Simulation summary

We ran PET-OMat-S (machine-learned potential) on the niobium palladium selenide Nb5PdSe8 (P1) (close pair) and found that its pairwise interaction energy ΔE_int (positive = repulsive) is -0.115 eV.
We ran HSEsol on Mg8O2AsS5 (Cc) (middle pair) (remark: doubtful: it includes the strain energy of another functional's geometry) and found that its pairwise interaction energy ΔE_int (positive = repulsive) is -0.127 eV.
We ran PBEsol on NiSb7Te6 (Cm) (far pair) (remark: doubtful) and found that its pairwise interaction energy ΔE_int (positive = repulsive) is -0.493 eV.
We ran OFR2 on Be25As2Te27 (Imm2) (close pair) (remark: doubtful: it includes the strain energy of another functional's geometry) and found that its pairwise interaction energy ΔE_int (positive = repulsive) is -1.781 eV.
We ran SevenNet-l3i5 (machine-learned potential) on Rh6Bi3Te8Se (P1) (middle pair) (remark: doubtful) and found that its pairwise interaction energy ΔE_int (positive = repulsive) is 0.052 eV.
When Ga6Al15Si2P19 (Cm) (close pair) is calculated with CHGNet 0.3.0 (machine-learned potential), the pairwise interaction energy ΔE_int (positive = repulsive) is -0.115 eV.
We ran PBEsol on Mg2FeCu7In2 intermetallic (Cmm2) (close pair) (remark: doubtful) and found that its pairwise interaction energy ΔE_int (positive = repulsive) is -0.317 eV.
We ran HSE06 on La3Zn8GaIn3 intermetallic (P-1) (middle pair) (remark: doubtful: it includes the strain energy of another functional's geometry) and found that its pairwise interaction energy ΔE_int (positive = repulsive) is 0.046 eV.
When Sr9YAg4Zn2 intermetallic (P1) (close pair) is calculated with r2SCAN (remark: doubtful: the reference from which the result counts may be unsound), the pairwise interaction energy ΔE_int (positive = repulsive) is -0.271 eV.
We ran HSE06+D3(BJ) on Ru4SeCl9Br2 (Cm) (close pair) (remark: doubtful: it includes the strain energy of another functional's geometry) and found that its pairwise interaction energy ΔE_int (positive = repulsive) is -0.065 eV.
We ran r2SCAN+D3(BJ) on Bi8Se5Cl (R-3m) (far pair) (remark: doubtful) and found that its pairwise interaction energy ΔE_int (positive = repulsive) is 0.232 eV.
When Ir14PtAl3 intermetallic (Pm) (far pair) is calculated with PET-OMat-S (machine-learned potential), the pairwise interaction energy ΔE_int (positive = repulsive) is 0.132 eV.
When K3Ag3Os3I2Cl16 (P1) (middle pair) is calculated with MACE-MPA-0 (machine-learned potential), the pairwise interaction energy ΔE_int (positive = repulsive) is -0.014 eV.
We ran r2SCAN50 on ordered Rb2AgAsSe0.5S3.5 (P1) (far pair) (remark: doubtful: it includes the strain energy of another functional's geometry) and found that its pairwise interaction energy ΔE_int (positive = repulsive) is -0.019 eV.
When Sn2Ge2AsO7 (Cm) (middle pair) is calculated with PBEsol, the pairwise interaction energy ΔE_int (positive = repulsive) is -2.276 eV.
We ran r2SCAN+rVV10 on K8BC7 (P1) (middle pair) (remark: doubtful: it includes the strain energy of another functional's geometry) and found that its pairwise interaction energy ΔE_int (positive = repulsive) is -0.005 eV.
We ran MACE-MPA-0 (machine-learned potential) on Co8Ga7Ni intermetallic (Fd-3m) (far pair) and found that its pairwise interaction energy ΔE_int (positive = repulsive) is -0.025 eV.
We ran PBEsol+D3(BJ) on Ga7AlSiAs7 (P1) (far pair) (remark: doubtful: it includes the strain energy of another functional's geometry) and found that its pairwise interaction energy ΔE_int (positive = repulsive) is 0.145 eV.
We ran MACE-MPA-0 (machine-learned potential) on the magnesium silver silicide Mg7AgSi4 (P-1) (close pair) and found that its pairwise interaction energy ΔE_int (positive = repulsive) is 0.115 eV.
When the scandium copper gallium silicide ScCu5Ga6Si (P1) (far pair) is calculated with BLYP (remark: doubtful: it includes the strain energy of another functional's geometry), the pairwise interaction energy ΔE_int (positive = repulsive) is -0.042 eV.
When Hf12Ga3SiC8 (P-62m) (far pair) is calculated with MACE-MPA-0 (machine-learned potential), the pairwise interaction energy ΔE_int (positive = repulsive) is -0.163 eV.
When Li17CoO18 (C2) (middle pair) is calculated with r2SCAN (remark: doubtful: two programs disagree under PBEsol), the pairwise interaction energy ΔE_int (positive = repulsive) is -2.267 eV.
We ran r2SCAN+D3(BJ) on B24AuSi7 (P1) (far pair) (remark: doubtful: the reference from which the result counts may be unsound) and found that its pairwise interaction energy ΔE_int (positive = repulsive) is -0.773 eV.
When Fe5CoNi2 intermetallic (P2/m) (far pair) is calculated with HSE06 (remark: doubtful: it includes the strain energy of another functional's geometry), the pairwise interaction energy ΔE_int (positive = repulsive) is 0.155 eV.